{"compound": "Tm2Au2Sn intermetallic", "space_group": "P4_2/mnm", "method": "r2SCAN meta-GGA", "remark": "metallic, and in good metals electrons carry most of the heat", "electronic contribution to the thermal conductivity at 300 K (Wiedemann–Franz law) [W/m·K]": 19, "Pugh ratio (K/G)": 2.25, "longitudinal sound velocity vL [km s⁻¹]": 3.46, "transverse sound velocity [km s⁻¹]": 1.83, "mean sound speed [km s⁻¹]": 2.04, "Debye temperature TD [K]": 216, "lower limit of lattice thermal conductivity [W/m·K]": 0.50}
{"compound": "yttrium nickel germanide YNi2Ge2", "space_group": "I4/mmm", "method": "r2SCAN meta-GGA", "remark": "metallic, and in good metals electrons carry most of the heat", "electronic contribution to the thermal conductivity at 300 K (Wiedemann–Franz law) [W/m·K]": 33, "Pugh ratio (K/G)": 2.34, "longitudinal sound velocity vL [km s⁻¹]": 5.27, "transverse sound velocity [km s⁻¹]": 2.75, "mean sound speed [km s⁻¹]": 3.07, "Debye temperature TD [K]": 364, "lower limit of lattice thermal conductivity [W/m·K]": 0.95}
{"compound": "HfNb2C3", "space_group": "P-3m1", "method": "r2SCAN meta-GGA", "remark": "metallic, and in good metals electrons carry most of the heat", "electronic contribution to the thermal conductivity at 300 K (Wiedemann–Franz law) [W/m·K]": 26, "Pugh ratio (K/G)": 1.37, "longitudinal sound velocity vL [km s⁻¹]": 7.75, "transverse sound velocity [km s⁻¹]": 4.72, "mean sound speed [km s⁻¹]": 5.21, "Debye temperature TD [K]": 684, "lower limit of lattice thermal conductivity [W/m·K]": 1.9}
{"compound": "NiGe2", "space_group": "Fm-3m", "method": "r2SCAN meta-GGA", "remark": "metallic, and in good metals electrons carry most of the heat", "electronic contribution to the thermal conductivity at 300 K (Wiedemann–Franz law) [W/m·K]": 64, "Pugh ratio (K/G)": 3.23, "longitudinal sound velocity vL [km s⁻¹]": 4.84, "transverse sound velocity [km s⁻¹]": 2.26, "mean sound speed [km s⁻¹]": 2.55, "Debye temperature TD [K]": 306, "lower limit of lattice thermal conductivity [W/m·K]": 0.85}
{"compound": "gold titanium telluride Au3TiTe4", "space_group": "P-43m", "method": "r2SCAN+rVV10", "remark": "metallic, and in good metals electrons carry most of the heat", "r²SCAN Wiedemann-Franz electronic thermal conductivity κel at 300 K [W/m·K]": 5.0, "Pugh ratio (K/G)": 2.15, "longitudinal sound velocity vL [km s⁻¹]": 2.30, "transverse sound velocity [km s⁻¹]": 1.23, "mean sound speed [km s⁻¹]": 1.38, "Debye temperature TD [K]": 134, "lower limit of lattice thermal conductivity [W/m·K]": 0.28}
{"compound": "CrPdPt2 intermetallic", "space_group": "P4/mmm", "method": "r2SCAN meta-GGA", "remark": "metallic, and in good metals electrons carry most of the heat", "electronic thermal conductivity at 300 K from the Wiedemann–Franz law (PBEsol) [W/m·K]": 43, "Pugh ratio (K/G)": 2.64, "longitudinal sound velocity vL [km s⁻¹]": 4.53, "transverse sound velocity [km s⁻¹]": 2.27, "mean sound speed [km s⁻¹]": 2.55, "Debye temperature TD [K]": 309, "lower limit of lattice thermal conductivity [W/m·K]": 0.84}
{"compound": "LaRh2Zn3", "space_group": "P6/mmm", "method": "r2SCAN meta-GGA", "remark": "metallic, and in good metals electrons carry most of the heat", "electronic contribution to the thermal conductivity at 300 K (Wiedemann–Franz law) [W/m·K]": 35, "Pugh ratio (K/G)": 3.08, "longitudinal sound velocity vL [km s⁻¹]": 4.44, "transverse sound velocity [km s⁻¹]": 2.12, "mean sound speed [km s⁻¹]": 2.38, "Debye temperature TD [K]": 273, "lower limit of lattice thermal conductivity [W/m·K]": 0.72}
{"compound": "scandium niobium boride ScNb2B6", "space_group": "P6/mmm", "method": "r2SCAN meta-GGA", "remark": "metallic, and in good metals electrons carry most of the heat", "electronic contribution to the thermal conductivity at 300 K (Wiedemann–Franz law) [W/m·K]": 93, "Pugh ratio (K/G)": 1.12, "longitudinal sound velocity vL [km s⁻¹]": 9.97, "transverse sound velocity [km s⁻¹]": 6.36, "mean sound speed [km s⁻¹]": 6.99, "Debye temperature TD [K]": 988, "lower limit of lattice thermal conductivity [W/m·K]": 2.8}